DFT results

low-density amorphous InGaZnO4 (5.53 g/cm³), O atom (bonded to 1 In, 1 Ga and 2 Zn; 2.92 Å from the defect) at an O vacancy holding one H (charge -1; as H on metal; the missing O was bonded to 3 In and 1 Zn; nearest metals In at 1.7 Å, Zn at 2.0 Å, In at 2.5 Å, In at 2.7 Å and In at 2.8 Å) by r²SCAN (remark: such values missed their lab check; a learned potential made the glass; it may ionize in a larger cell; metals trap two of the electrons, and in HSE06 such forms are almost never as stable as charge +1) => nuclear quadrupole coupling constant C_Q of ¹⁷O -3.35 MHz, quadrupolar asymmetry 0.25